Calculated properties

At the r²SCAN+rVV10 level, Ru(0001) with adsorbed SiI<sub>4</sub> and no other surface species or termination layer (coverage 0.99 per nm², reacted: split into Si (on Ru) and 4 × I (on Ru), 4 I-Si bonds opened) shows a shortest adsorbate–surface I–Ru distance of 2.68 angstrom and a shortest adsorbate–surface Si–Ru distance of 2.30 angstrom.